Simulation summary

HSE06 predicts that tetragonal SrC2 (I4/mmm) (-4.5% biaxial strain in the (001) plane) has a calculated bandgap of 2.60 eV.
r2SCAN predicts that HgI3 (C2) has a calculated bandgap of 1.93 eV.
RS-DDH predicts that Ba3CaSe4 (P4/mmm) (uniaxial ε_[110] = -4.5%, ε⊥ = 0) has a calculated bandgap of 2.96 eV.
HSE06 gives Ba2N2Br (C2/c) (ε_[100] = -2.4%, uniaxial) a calculated bandgap of 0.00 eV.
r2SCAN+SOC predicts that YScN2 (C2/m) has a calculated bandgap of 0.48 eV.
WC predicts that GaInS2 (R3m) has a calculated bandgap of 0.00 eV.
vdW-DF-cx predicts that LuScIn (P4/nmm) (on the lattice of LaScIn) has a calculated bandgap of 0.00 eV.
r2SCAN gives Ti2MoRu (P4/mmm) a calculated bandgap of 0.00 eV.
HSE06 predicts that In2Al2P3As (P-4m2) (ε_[110] = -1.5%, uniaxial) has a calculated bandgap of 1.85 eV.
HSE06 predicts that Ga2Al3S8 (C2/m) has a calculated bandgap of 0.00 eV.
PBE0 predicts that baddeleyite-type hafnium oxide (ε_[100] = -2.4%, uniaxial) has a calculated bandgap of 6.50 eV. In experiments on unstrained HfO2 (monoclinic, P21/c), the band gap is 5.7 eV.
HSE06 predicts that In4AlSb5 (I-4m2) has a calculated bandgap of 0.62 eV.